Calculated properties

formula & case & method & remark & isotropic ¹⁷O hyperfine coupling [MHz] & principal ¹⁷O hyperfine value (smallest in size) [MHz] & principal ¹⁷O hyperfine value (middle in size) [MHz] & principal ¹⁷O hyperfine value (largest in size) [MHz] \\
\hline
a-InGaZnO$_{4}$ at a low density of 4.75 g/cm³ & O atom (neighbours Zn at 1.90 Å (which has 3 O), In at 2.09 Å (6 O), Zn at 2.10 Å (4 O), In at 2.47 Å (5 O); 3.44 Å from the defect) at an O vacancy (charge +1; the missing O was bonded to 1 In and 3 Zn; nearest metals In at 2.1 Å, Zn at 2.1 Å, Zn at 2.4 Å, Zn at 3.0 Å and Zn at 3.1 Å) & HSE06 on r2SCAN geometries & not checked against measurements; a learned potential made the glass; it may ionize in a larger cell; this form is never the stable one in HSE06 & -62.7 & -54.2 & -54.3 & -79.7 \\
indium gallium oxide (amorphous, 1 In per 5 Ga) & O atom (neighbours Ga at 1.89 Å (which has 5 O), Ga at 2.00 Å (6 O), In at 2.12 Å (4 O), Ga at 2.25 Å (6 O); 4.35 Å from the defect) at an O vacancy holding one H (charge 0; as H on metal; the missing O was bonded to 3 Ga; nearest metals Ga at 1.8 Å, Ga at 1.9 Å, Ga at 2.2 Å, Ga at 3.3 Å and In at 3.9 Å) & HSE06 on r2SCAN geometries & not checked against measurements; a learned potential made the glass; the structure isn't a minimum in HSE06; this form is never the stable one in HSE06 & -87.0 & -68.0 & -69.0 & -125 \\
gallium zinc oxide (amorphous, 5 Ga per 1 Zn) & O atom (neighbours Ga at 1.83 Å (which has 4 O), Zn at 1.91 Å (4 O), Ga at 1.91 Å (4 O); 2.11 Å from the defect) at an O vacancy (charge +1; the missing O was bonded to 2 Ga and 1 Zn; nearest metals Ga at 1.6 Å, Ga at 1.7 Å, Zn at 2.2 Å, Ga at 2.9 Å and Ga at 3.2 Å) & r2SCAN & not checked against measurements; a learned potential made the glass; this form is never the stable one in HSE06 & -93.0 & -85.0 & -85.0 & -109 \\
indium zinc oxide (amorphous, 1 In per 1 Zn) & O atom (neighbours Zn at 1.87 Å (which has 4 O), In at 2.08 Å (6 O), In at 2.20 Å (6 O); 2.63 Å from the defect) at an O vacancy (charge +1; the missing O was bonded to 1 In and 3 Zn; nearest metals In at 1.8 Å, Zn at 1.9 Å, Zn at 2.2 Å, Zn at 2.6 Å and Zn at 3.3 Å) & HSE06 on r2SCAN geometries & not checked against measurements; a learned potential made the glass; it may ionize in a larger cell; this form is never the stable one in HSE06 & -49.2 & -38.6 & -38.7 & -70.3 \\
amorphous oxide with a metal composition of In:Ga:Zn = 3:1:1 & O atom (neighbours Zn at 1.95 Å (which has 4 O), In at 2.14 Å (5 O), In at 2.17 Å (5 O), In at 2.33 Å (6 O); 2.84 Å from the defect) at an O vacancy (charge +1; the missing O was bonded to 3 In and 1 Zn; nearest metals In at 2.1 Å, In at 2.3 Å, Zn at 2.6 Å, In at 2.7 Å and Zn at 2.9 Å) & LAK on r2SCAN geometries & not checked against measurements; a learned potential made the glass; it may ionize in a larger cell; this form is never the stable one in HSE06 & -113 & -105 & -105 & -129 \\
amorphous In-Ga-Zn oxide (In:Ga:Zn = 2:3:1) & O atom (neighbours Ga at 1.88 Å (which has 4 O), Zn at 2.12 Å (4 O), In at 2.19 Å (5 O), In at 2.25 Å (4 O); 3.18 Å from the defect) at an O vacancy (charge +1; the missing O was bonded to 2 In and 1 Ga; nearest metals In at 2.3 Å, In at 2.4 Å, Ga at 2.9 Å, In at 3.0 Å and Zn at 3.4 Å) & LAK on r2SCAN geometries & not checked against measurements; a learned potential made the glass; it may ionize in a larger cell; this form is never the stable one in HSE06 & -101 & -90.0 & -91.0 & -122 \\
amorphous oxide with a metal composition of In:Ga:Zn = 1:3:2 & O atom (neighbours Ga at 1.83 Å (which has 4 O), Ga at 1.86 Å (3 O), Zn at 1.99 Å (4 O); 3.2 Å from the defect) at an O vacancy holding one H (charge 0; as H on metal; the missing O was bonded to 3 Ga; nearest metals Ga at 1.8 Å, Ga at 1.8 Å, Ga at 2.0 Å, Ga at 3.5 Å and Zn at 3.5 Å) & LAK on r2SCAN geometries & not checked against measurements; a learned potential made the glass; it may ionize in a larger cell; this form is never the stable one in HSE06 & -71.2 & -63.1 & -63.5 & -87.0 \\
amorphous oxide with a metal composition of In:Ga:Zn = 1:2:1 & O atom (neighbours Ga at 1.85 Å (which has 4 O), Ga at 1.86 Å (3 O), Zn at 2.02 Å (4 O); 3.07 Å from the defect) at an O vacancy (charge +1; the missing O was bonded to 3 Ga; nearest metals Ga at 1.7 Å, Ga at 2.7 Å, Ga at 3.2 Å, Zn at 3.3 Å and Zn at 3.4 Å) & r2SCAN & not checked against measurements; a learned potential made the glass; this form is never the stable one in HSE06 & -65.4 & -52.7 & -52.7 & -90.9 \\
gallium zinc oxide (amorphous, 1 Ga per 1 Zn) & O atom (neighbours Ga at 1.86 Å (which has 4 O), Ga at 1.88 Å (4 O), Zn at 2.12 Å (5 O); H at 2.27 Å; 2.27 Å from the defect) at interstitial H (charge 0; as H on metal; nearest metals Zn at 1.8 Å, Zn at 1.9 Å, Ga at 2.5 Å, Ga at 3.2 Å and Zn at 3.5 Å) & LAK on r2SCAN geometries & a learned potential made the glass; the structure isn't a minimum in HSE06; this form is never the stable one in HSE06 & -28.3 & -12.1 & -12.6 & -60.1 \\
indium gallium oxide (amorphous, 2 In per 1 Ga) & O atom (neighbours Ga at 1.90 Å (which has 4 O), In at 2.04 Å (4 O), In at 2.21 Å (6 O), In at 2.48 Å (6 O); 3.36 Å from the defect) at an O vacancy (charge +1; the missing O was bonded to 3 In and 1 Ga; nearest metals In at 1.9 Å, In at 2.1 Å, Ga at 2.2 Å, In at 2.7 Å and Ga at 3.3 Å) & LAK on r2SCAN geometries & not checked against measurements; a learned potential made the glass; this form is never the stable one in HSE06 & -45.7 & -35.8 & -36.1 & -65.1 \\
amorphous oxide with a metal composition of In:Ga:Zn = 1:1:2 & O atom (neighbours Ga at 1.83 Å (which has 3 O), Zn at 2.01 Å (4 O), In at 2.23 Å (6 O), Zn at 2.50 Å (5 O); 2.92 Å from the defect) at an O vacancy (charge +1; the missing O was bonded to 1 Ga and 2 Zn; nearest metals Ga at 1.9 Å, Zn at 2.1 Å, Zn at 2.5 Å, Zn at 3.2 Å and Ga at 3.3 Å) & r2SCAN & not checked against measurements; a learned potential made the glass; this form is never the stable one in HSE06 & -39.6 & -29.6 & -29.7 & -59.5 \\
amorphous oxide with a metal composition of In:Ga:Zn = 3:1:2 & O atom (neighbours Ga at 1.84 Å (which has 5 O), Zn at 1.93 Å (4 O), In at 2.12 Å (6 O); 2.38 Å from the defect) at interstitial H (charge 0; as H on metal; nearest metals Zn at 1.7 Å, Zn at 1.9 Å, In at 2.7 Å, Ga at 3.1 Å and In at 3.3 Å) & LAK on r2SCAN geometries & a learned potential made the glass; the structure isn't a minimum in HSE06; this form is never the stable one in HSE06 & -26.8 & -8.4 & -8.7 & -63.3 \\
gallium zinc oxide (amorphous, 2 Ga per 1 Zn) & O atom (neighbours Ga at 1.81 Å (which has 4 O), Zn at 1.91 Å (4 O), Zn at 1.96 Å (5 O); 5.08 Å from the defect) at interstitial H (charge 0; as H on metal; nearest metals Zn at 1.7 Å, Zn at 1.8 Å, Zn at 2.1 Å, Ga at 3.3 Å and Ga at 3.5 Å) & r2SCAN & a learned potential made the glass; this form is never the stable one in HSE06 & -21.9 & -8.6 & -8.9 & -48.3 \\
amorphous oxide with a metal composition of In:Ga:Zn = 5:1:3 & O atom (neighbours Zn at 1.89 Å (which has 4 O), In at 2.05 Å (5 O), In at 2.13 Å (5 O); 2.7 Å from the defect) at an O vacancy (charge +1; the missing O was bonded to 3 In and 1 Zn; nearest metals Zn at 1.8 Å, In at 2.2 Å, In at 2.3 Å, In at 2.5 Å and In at 3.6 Å) & r2SCAN & not checked against measurements; a learned potential made the glass; it may ionize in a larger cell; this form is never the stable one in HSE06 & -33.7 & -28.5 & -28.8 & -43.7 \\
indium zinc oxide (amorphous, 1 In per 3 Zn) & O atom (neighbours Zn at 1.90 Å (which has 3 O), Zn at 2.08 Å (4 O), Zn at 2.14 Å (4 O), In at 2.21 Å (5 O); 2.59 Å from the defect) at an O vacancy holding two H (charge +1; as two H on metals; the missing O was bonded to 2 In and 2 Zn; nearest metals Zn at 1.8 Å, Zn at 2.4 Å, In at 2.5 Å, In at 2.6 Å and Zn at 2.7 Å) & HSE06 on r2SCAN geometries & a learned potential made the glass; the structure isn't a minimum in HSE06; this form is never the stable one in HSE06 & -4.4 & 8.4 & 8.9 & -30.6 \\
indium zinc oxide (amorphous, 1 In per 2 Zn) & O atom (neighbours Zn at 1.89 Å (which has 4 O), In at 2.04 Å (5 O), In at 2.17 Å (5 O); 2.78 Å from the defect) at an O vacancy (charge +1; the missing O was bonded to 3 In and 2 Zn; nearest metals Zn at 1.8 Å, In at 2.2 Å, In at 2.4 Å, Zn at 2.5 Å and In at 2.7 Å) & HSE06 on r2SCAN geometries & not checked against measurements; a learned potential made the glass; it may ionize in a larger cell; this form is never the stable one in HSE06 & -28.1 & -20.9 & -21.2 & -42.1 \\
indium gallium oxide (amorphous, 1 In per 2 Ga) & O atom (neighbours Ga at 1.98 Å (which has 5 O), Ga at 2.03 Å (4 O), In at 2.23 Å (7 O), In at 2.27 Å (5 O); 2.59 Å from the defect) at an O vacancy (charge +1; the missing O was bonded to 3 Ga; nearest metals Ga at 1.8 Å, Ga at 2.0 Å, Ga at 2.2 Å, In at 3.3 Å and Ga at 3.4 Å) & r2SCAN & not checked against measurements; a learned potential made the glass; this form is never the stable one in HSE06 & -59.7 & -45.6 & -45.8 & -87.8 \\
amorphous In-Ga-Zn oxide (In:Ga:Zn = 2:1:3) & O atom (neighbours Zn at 1.94 Å (which has 4 O), Zn at 1.98 Å (4 O), Zn at 1.98 Å (4 O), Zn at 2.07 Å (4 O); 2.52 Å from the defect) at interstitial H (charge 0; as H on metal; nearest metals Zn at 1.7 Å, Zn at 1.8 Å, Zn at 2.1 Å, Zn at 3.5 Å and Ga at 3.5 Å) & LAK on r2SCAN geometries & a learned potential made the glass; the structure isn't a minimum in HSE06; this form is never the stable one in HSE06 & -22.1 & -0.1 & 0.2 & -66.4 \\
amorphous oxide with a metal composition of In:Ga:Zn = 5:1:6 & O atom (neighbours Zn at 1.91 Å (which has 4 O), Zn at 1.97 Å (4 O), Zn at 2.01 Å (5 O), In at 2.30 Å (6 O); 2.37 Å from the defect) with the most spin in its sphere at interstitial H (charge 0; as H on metal; nearest metals Zn at 1.6 Å, Zn at 1.8 Å, Zn at 2.4 Å, Zn at 3.2 Å and Zn at 3.3 Å) & LAK on r2SCAN geometries & a learned potential made the glass; the structure isn't a minimum in HSE06; this form is never the stable one in HSE06 & -45.0 & -7.0 & -7.0 & -120 \\
amorphous In-Ga oxide (In:Ga = 1:1) & O atom (neighbours Ga at 1.83 Å (which has 3 O), In at 2.24 Å (6 O), In at 2.36 Å (7 O), In at 2.59 Å (6 O); 2.9 Å from the defect) at an O vacancy (charge +1; the missing O was bonded to 1 In and 2 Ga; nearest metals Ga at 1.7 Å, Ga at 1.7 Å, In at 2.6 Å, In at 3.6 Å and In at 3.9 Å) & HSE06 on r2SCAN geometries & not checked against measurements; a learned potential made the glass; this form is never the stable one in HSE06 & -41.4 & -20.7 & -21.0 & -82.7 \\
amorphous oxide with a metal composition of In:Ga:Zn = 2:1:1 & O atom (neighbours Zn at 1.97 Å (which has 4 O), In at 2.15 Å (4 O), In at 2.16 Å (5 O), In at 2.44 Å (6 O); 2.57 Å from the defect) at interstitial H (charge 0; as H on metal; nearest metals Zn at 1.8 Å, Zn at 1.9 Å, In at 2.0 Å, Zn at 2.4 Å and Ga at 3.2 Å) & r2SCAN & a learned potential made the glass; this form is never the stable one in HSE06 & -23.1 & -7.9 & -8.1 & -53.3 \\
amorphous In-Ga-Zn oxide (In:Ga:Zn = 3:2:1) & O atom (neighbours Ga at 1.83 Å (which has 3 O), Ga at 2.10 Å (6 O), In at 2.17 Å (4 O), In at 2.36 Å (6 O); 3.2 Å from the defect) at an O vacancy (charge +1; the missing O was bonded to 1 In, 2 Ga and 1 Zn; nearest metals In at 2.0 Å, Ga at 2.0 Å, Zn at 2.5 Å, Ga at 2.5 Å and Ga at 3.5 Å) & LAK on r2SCAN geometries & not checked against measurements; a learned potential made the glass; this form is never the stable one in HSE06 & -34.9 & -22.1 & -22.5 & -60.2 \\
amorphous In-Ga-Zn oxide (In:Ga:Zn = 1:3:6) & O atom (neighbours Ga at 1.81 Å (which has 3 O), Zn at 1.87 Å (4 O), Zn at 1.91 Å (4 O); 2.89 Å from the defect) at an O vacancy (charge +1; the missing O was bonded to 2 Ga and 2 Zn; nearest metals Ga at 1.8 Å, Zn at 2.2 Å, Zn at 2.4 Å, Ga at 3.0 Å and Zn at 3.1 Å) & HSE06 on r2SCAN geometries & not checked against measurements; a learned potential made the glass; it may ionize in a larger cell; this form is never the stable one in HSE06 & -72.6 & -63.7 & -64.7 & -89.3 \\
amorphous In-Ga-Zn oxide (In:Ga:Zn = 2:1:2) & O atom (neighbours Zn at 2.01 Å (which has 4 O), In at 2.13 Å (4 O), In at 2.17 Å (5 O), Zn at 2.24 Å (5 O); 3.65 Å from the defect) at an O vacancy (charge +1; the missing O was bonded to 3 In; nearest metals In at 2.1 Å, In at 2.2 Å, In at 2.6 Å, In at 3.3 Å and Zn at 3.5 Å) & LAK on r2SCAN geometries & not checked against measurements; a learned potential made the glass; this form is never the stable one in HSE06 & -32.3 & -22.6 & -22.7 & -51.6 \\
indium zinc oxide (amorphous, 1 In per 5 Zn) & O atom (neighbours Zn at 1.98 Å (which has 4 O), Zn at 2.03 Å (4 O), In at 2.11 Å (3 O), In at 2.34 Å (5 O); 3.35 Å from the defect) at an O vacancy holding one H (charge 0; as H on metal; the missing O was bonded to 1 In and 2 Zn; nearest metals In at 1.7 Å, Zn at 2.2 Å, Zn at 2.5 Å, Zn at 2.6 Å and Zn at 3.1 Å) & HSE06 on r2SCAN geometries & not checked against measurements; a learned potential made the glass; this form is never the stable one in HSE06 & -22.7 & -11.9 & -12.3 & -43.9 \\